Calculated properties

When Mn2Ni4CuAl (I4/mmm) is calculated with DFT (r2SCAN), the magnetic moment is 1.23 μ_B/atom.
When Be4Zr3As (R-3m, no. 166) is calculated with r2SCAN+rVV10, the magnetic moment is 0.00 μ_B/atom.
When LaKCs2Cl6 (R-3, no. 148) is calculated with r2SCAN0, the magnetic moment is 0.00 μ_B/atom.
We ran hybrid DFT (HSE06) on UCs2O4 (I4/mmm, no. 139) and found that its magnetic moment is 0.00 μ_B/atom.
When BiCaNa (F-43m, no. 216) is calculated with hybrid DFT (HSE06), the magnetic moment is 0.00 μ_B/atom.
We ran DFT (PBE) on UPa3 (I4/mmm, no. 139) and found that its magnetic moment is 0.00 μ_B/atom.
We ran DFT (r2SCAN) on Bi2Sr2O2Se3 (C2/m, no. 12) and found that its magnetic moment is 0.00 μ_B/atom.
When HfCoGe (Pnma) is calculated with DFT (r2SCAN), the magnetic moment is 0.31 μ_B/atom.